Sc3Ag (Imma) by r2SCAN → computed energy band gap 0.00 eV
B3P3N8 (P31c) by HSE06 → computed energy band gap 3.11 eV
AgPF6 (Fm-3m) by HSE06 → computed energy band gap 5.47 eV
rock-salt magnesium selenide (Fm-3m, No. 225) by r²SCAN+rVV10 → computed energy band gap 2.47 eV; vs observed: MgSe (zinc blende, F-43m): band gap 4.05 eV (300 K)
orthorhombic AuNi2Fe (Immm, No. 71) by r2SCAN → computed energy band gap 0.00 eV
monoclinic Al2Mn5K3Ge2O18 (C2/m, No. 12) by HSE06 → computed energy band gap 2.38 eV
hexagonal Zr3ScB8 (P6/mmm, No. 191) by r2SCAN → computed energy band gap 0.00 eV
monoclinic HfPdBi2Se6 (P2_1, No. 4) by r²SCAN+rVV10 → computed energy band gap 0.40 eV
Sr5GeSb2 (Pnma) by HSE06 → computed energy band gap 0.86 eV
cubic AgBa2Sb (Fm-3m, No. 225) by HSE06 → computed energy band gap 0.48 eV
monoclinic BaS3O9 (P2/c, No. 13) by GW (G0W0 from r²SCAN) → computed energy band gap 7.12 eV
trigonal Hg2CaAs2 (P-3m1, No. 164) by r²SCAN+rVV10 → computed energy band gap 0.00 eV
trigonal MnZnCaN2 (P3m1, No. 156) by r2SCAN → computed energy band gap 0.69 eV
tetragonal GaBeFe6 (I4_1/amd, No. 141) by PBEsol → computed energy band gap 0.00 eV
triclinic Ca2Bi2P3O12Cl (P1, No. 1) by HSE06 → computed energy band gap 4.69 eV
orthorhombic PtY2Ge (Amm2, No. 38) by r2SCAN → computed energy band gap 0.00 eV
orthorhombic Re8Ca4SrBa3O24 (Pmm2, No. 25) by HSE06 → computed energy band gap 2.49 eV
monoclinic Bi2CdAu2Cs2 (C2/m, No. 12), start: HSE06 by GW (G0W0 from HSE06) → computed energy band gap 2.18 eV
tetragonal TaZr4N4 (I4/m, No. 87) by r2SCAN → computed energy band gap 0.00 eV
cubic CuLiO2 (Fd-3m, No. 227) by HSE06 → computed energy band gap 2.10 eV
orthorhombic Bi3RbS5 (Pnma, No. 62) by HSE06 → computed energy band gap 2.00 eV
tetragonal MoTl2Se4 (I-42m, No. 121) by r2SCAN → computed energy band gap 1.52 eV
monoclinic In4Ba6NOClF24 (Pm, No. 6) by r2SCAN → computed energy band gap 1.03 eV
InSn2As (Pmmn) by r²SCAN+rVV10 → computed energy band gap 0.00 eV